| Compound | System | Method | Remark | Defect-induced shift of the same atom's O K-edge onset [eV] | Change in oxygen K-edge X-ray absorption centroid energy from that of the same atom without the defect [eV] |
|---|---|---|---|---|---|
| a-InGaZnO$_{4}$ (low density, 5.53 g/cc) | O atom (neighbours In at 2.07 Å (which has 6 O), In at 2.10 Å (5 O), In at 2.12 Å (5 O); 2.43 Å from the defect) at an O vacancy (charge +2; the missing O was bonded to 2 In, 1 Ga and 1 Zn; nearest metals Zn at 2.2 Å, In at 2.5 Å, In at 2.6 Å, Ga at 3.0 Å and Ga at 3.3 Å) | r2SCAN with half a core hole | such values missed their lab check; a learned potential made the glass; includes a lasting rearrangement of the glass | -0.71 | -0.20 |